Computed values

Calculations on an O atom (neighbours Ga at 1.84 Å (which has 3 O), Zn at 1.92 Å (4 O), In at 2.08 Å (5 O); 2.85 Å from the defect) at an O vacancy (charge +1; the missing O was bonded to 2 In and 1 Ga; nearest metals In at 1.8 Å, Ga at 2.0 Å, Zn at 3.0 Å, In at 3.1 Å and Ga at 3.4 Å) in amorphous InGaZnO4 of low density (4.75 g/cm³) with LAK on r2SCAN geometries (remark: not checked against measurements; a learned potential made the glass; this form is never the stable one in HSE06) yield an isotropic ¹⁷O hyperfine coupling of -36.0 MHz, a principal ¹⁷O hyperfine value (smallest in size) of -23.9 MHz, a principal ¹⁷O hyperfine value (middle in size) of -24.3 MHz and a principal ¹⁷O hyperfine value (largest in size) of -59.8 MHz.